In5 S4 Si1 [I4/m], at the lattice parameters of Sc5SiS4 / HISS / theoretical band gap 0.00 eV